Calculated properties

Q: What does r2SCAN+rVV10 give for a C atom (in a molecule with no bond to the surface; bonded to 4 C) of intact adsorbed tBuCOOH on α-cristobalite SiO2(101) with OSiMe3 and OH coverages of 2.4 and 2.4 nm⁻² (coverage 0.61 per nm²) (remark: one of several forms of this termination; at best metastable, as a reacted form is lower)?
A: The shortest bond length C-C is 1.52 Å, the longest bond length C-C is 1.54 Å and the height above the adsorbate-free surface's top heavy atom is 1.2 Å.

Q: What does RPBE//r2SCAN+rVV10 give for the ligand transfer F* + AlCl2(CH3) → Cl* + AlFCl(CH3), which hands Cl to a top Hf atom (originally bonded to 5 F and 3 O) on fluorinated m-HfO2(-111) with 18.3 F/nm² (1.31 nm² cell) (remark: r2SCAN+rVV10 missed its lab check on barriers; a higher saddle may lie on the way; a lower path may exist; other bonds change too; the barrier may be largely the molecule's release from another site; the starting site has a lower form; the surface is metastable, as it has a lower form)?
A: The activation barrier (from the adsorbed state) is 1.91 eV, the transition-state energy (relative to the separated reactants) is 1.96 eV and the reverse barrier (from an intermediate) is 0.14 eV.